| Formula | Case | Theory | Remark | Result |
|---|---|---|---|---|
| gaseous C3F5 (SMILES F[C]1C(F)(F)C1(F)F) | - | ωB97M-V//ωB97X-D3(BJ) | not checked against measurements | adiabatic IP (cation undergoes rearrangement) 6.52 eV |
| gaseous RhOCl | name: chlorooxorhodium | B2GP-PLYP-D3(BJ)//ωB97X-D3(BJ) | not checked against measurements; a ground state's spin is unsure; spin-contaminated | first adiabatic ionization energy 10.20 eV |
| gaseous CrOCl | name: chlorooxochromium | CCSD(T)//ωB97X-D3(BJ) | not checked against measurements; a ground state's spin is unsure; spin-contaminated | first adiabatic ionization energy 9.16 eV |
| gaseous W(vinyl)Cl4 | name: tetrachloro(vinyl)tungsten | ωB97M-V//ωB97X-D3(BJ) | not checked against measurements | first adiabatic ionization energy 8.32 eV |
| gaseous CuO2 | name: copper dioxide | r²SCAN-D4//ωB97X-D3(BJ) | not checked against measurements; a ground state's spin is unsure | adiabatic IP (cation undergoes rearrangement) 11.05 eV |
| gaseous Ir(CO)(NO) | name: carbonyl(nitrosyl)iridium | CCSD(T)//ωB97X-D3(BJ) | not checked against measurements; spin-contaminated | first adiabatic ionization energy 8.82 eV |
| gaseous (CH2SiH3)2 | name: 1,4-disilabutane | r²SCAN-D4//ωB97X-D3(BJ) | - | first adiabatic ionization energy 8.88 eV |
| gaseous Mn(EtCp) | name: (ethylcyclopentadienyl)manganese | B2GP-PLYP-D3(BJ)//ωB97X-D3(BJ) | this method's mean absolute error is over its lab check's limit | first adiabatic ionization energy 6.58 eV |
| gaseous MgI2 | name: magnesium diiodide | PBE0-D3(BJ)//ωB97X-D3(BJ) | not checked against measurements | first adiabatic ionization energy 9.44 eV; vertical electron affinity (VEA) 0.63 eV; AEA 1.39 eV; vertical detachment energy of the anion 2.05 eV |
| gaseous GaMe2Et | name: ethyldimethylgallium | ωB97M-V//ωB97X-D3(BJ) | not checked against measurements | first adiabatic ionization energy 8.09 eV |
| gaseous GaMe2(NEtMe) | name: (ethylmethylamido)dimethylgallium | B2GP-PLYP-D3(BJ)//ωB97X-D3(BJ) | not checked against measurements | first adiabatic ionization energy 7.34 eV |
| gaseous GeH3Br | name: bromogermane | B2GP-PLYP-D3(BJ)//ωB97X-D3(BJ) | not checked against measurements | first adiabatic ionization energy 10.19 eV; AEA 0.32 eV; vertical detachment energy of the anion 2.14 eV |
| gaseous (CH3)3SiOSi(CH3)OSi(CH3)3 | - | ωB97M-V//ωB97X-D3(BJ) | not checked against measurements | first adiabatic ionization energy 5.37 eV |
| gaseous Ga(NHMe)2 | name: bis(methylamido)gallium | ωB97M-V//ωB97X-D3(BJ) | not checked against measurements | first adiabatic ionization energy 6.32 eV |
| gaseous Ir(C2H4)2 | name: bis(ethylene)iridium | CCSD(T)//ωB97X-D3(BJ) | not checked against measurements; a ground state's spin is unsure; the ion may have a lower form | first adiabatic ionization energy 7.43 eV |
| gaseous CH3CH2SS | - | ωB97M-V//ωB97X-D3(BJ) | not checked against measurements | first adiabatic ionization energy 8.41 eV |
| gaseous SiMe2(CH2tBu) | name: dimethyl(neopentyl)silicon | ωB97M-V//ωB97X-D3(BJ) | not checked against measurements | first adiabatic ionization energy 5.75 eV |
| gaseous GaCl2(NSi2H6) | name: dichloro(disilylamido)gallium | B2GP-PLYP-D3(BJ)//ωB97X-D3(BJ) | not checked against measurements | first adiabatic ionization energy 9.44 eV; vertical electron affinity (VEA) 0.16 eV; AEA 1.63 eV; vertical detachment energy of the anion 3.04 eV |
| gaseous CH2CN | name: cyanomethyl radical | CCSD(T)//ωB97X-D3(BJ) | - | first adiabatic ionization energy 10.24 eV; AEA 1.52 eV |
| gaseous WOCl3(C2H4) | name: trichloro(ethylene)oxotungsten | ωB97M-V//ωB97X-D3(BJ) | not checked against measurements | first adiabatic ionization energy 8.09 eV |
| gaseous BMe(SiCl3) | name: methyl(trichlorosilyl)boron | ωB97M-V//ωB97X-D3(BJ) | not checked against measurements | first adiabatic ionization energy 6.87 eV |
| gaseous CF3C(O)CF2 | - | ωB97M-V//ωB97X-D3(BJ) | not checked against measurements | first adiabatic ionization energy 9.50 eV |
| gaseous MoS2 | name: molybdenum disulfide | ωB97M-V//ωB97X-D3(BJ) | not checked against measurements | first adiabatic ionization energy 8.11 eV; vertical electron affinity (VEA) 2.30 eV; AEA 2.68 eV; vertical detachment energy of the anion 3.04 eV |
| gaseous [ZnBr2]2 | name: zinc dibromide dimer | ωB97M-V//ωB97X-D3(BJ) | not checked against measurements | first adiabatic ionization energy 10.24 eV; vertical electron affinity (VEA) 0.59 eV; electron affinity (adiabatic, anion rearranged) 1.96 eV; vertical detachment energy (VDE) of the structurally rearranged anion 3.50 eV |